- (001)-oriented PbTe2 surface (Pnnm, No. 58), film 4.7 angstroms in thickness: DFT (PBEsol) valence band maximum below the vacuum level 4.7 eV
- Co2Ge2TiZr (Pmn2_1, No. 31): r2SCAN meta-GGA density 7.675 g cm⁻³, avg. NN distance r_NN 2.465 Å, a-axis length 3.859 Å, cell length b 6.391 Å, c-axis length 7.058 Å, mean bond length at the Zr site for 16-fold coordination 2.985 Å
- (100)-oriented AgNa2O4P surface (I-42m, No. 121), film 9.6 angstroms in thickness: HSE06 hybrid DFT E_vac − E_CBM 3.1 eV
- (110)-oriented HNZr surface (F-43m, No. 216), film 3.5 angstroms in thickness: HSE06 hybrid DFT E_vac − E_CBM 2.1 eV
- HfN6NbTi4 (P3m1, No. 156), V_N⁰ center (site 5 of 6), 48-atom supercell: r2SCAN meta-GGA average outward movement of the atoms coordinating the defect site 0.001 Å, displacement d_max of the most displaced host atom 0.048 Å
- ZrTa3Ir4Si4 (Pm), Mn substituting for Ta (next to 6 Ir, 5 Si and 4 Ta), 1 in 6: r2SCAN meta-GGA density of states within about 0.4 eV of the Fermi energy 0.440 states/eV per atom, spin polarization near the Fermi level 1.82 %, total spin moment per cell 3.453 Bohr magnetons, maximum spin magnetic moment on a single atom 3.868 Bohr magnetons
- La3Al4GaSnO14 (C2): DFT (PBEsol) energy relative to the composition-weighted average of La3Ga5SnO14 and La3Al5SnO14 in their P321 forms 0.437 meV atom⁻¹
- As5BrW3 (Cm, No. 8), dopants on mutually distant sites: r2SCAN meta-GGA density of states within about 0.4 eV of the Fermi energy 0.464 states/eV per atom, defect pairing energy (negative when pairing is favourable) -0.381 eV